DFT results

With r2SCAN, we obtain for In on Zr's site in amorphous Zr41Si11N48 (mean over sites) (remark: not checked against measurements; a learned potential made the glass; other atoms move most in some hops; sites were chosen for an easy hop of the host's atom) a barrier to hop into a neighbouring Zr vacancy of 0.67 eV. Calculations on Li on Zr's site in amorphous Ru50Zr50 (mean over sites) with r2SCAN (remark: not checked against measurements; a learned potential made the glass; some hops end in hardly any well; only 1 site gave a value; sites were chosen for an easy hop of the host's atom) yield a barrier to hop into a neighbouring Zr vacancy of 0.17 eV. Calculations on Ta-for-Zr substitution in amorphous ZrB2 (site-averaged) with PBEsol on r²SCAN geometries (remark: not checked against measurements; a learned potential made the glass; sites were chosen for an easy hop of the host's atom) yield a barrier to hop into a neighbouring Zr vacancy of 2.21 eV. Calculations on P-for-Zr substitution in amorphous Ru50Zr50 (site-averaged) with r2SCAN (remark: not checked against measurements; a learned potential made the glass; only 1 site gave a value; sites were chosen for an easy hop of the host's atom) yield a barrier to hop into a neighbouring Zr vacancy of 0.17 eV.